When a neutral Sb vacancy in pyrargyrite (Ag3SbS3) (R3c) (28-atom cell, from the pure elements) is calculated with PBE+D3, the formation energy is 3.03 eV.